Computed values

LaPd2Pt3 in P6/mmm by r2SCAN -> Im ε_inter at ħω = 3 eV 13, Im ε_inter at ħω = 5 eV 8.0
WTe2 in C2/m, monoclinic by r2SCAN+rVV10 -> Im ε_inter at ħω = 3 eV 12, Im ε_inter at ħω = 5 eV 13
HfPd6Au2 in C2/m, monoclinic by r2SCAN -> Im ε_inter at ħω = 3 eV 13, Im ε_inter at ħω = 5 eV 7.1
Au5Ga in Cmmm by r2SCAN -> Im ε_inter at ħω = 0.5 eV 81, Im ε_inter at ħω = 0.75 eV 56, Im ε_inter at ħω = 1 eV 42, Im ε_inter at ħω = 1.25 eV 27, Im ε_inter at ħω = 1.5 eV 15, Im ε_inter at ħω = 2 eV 9.4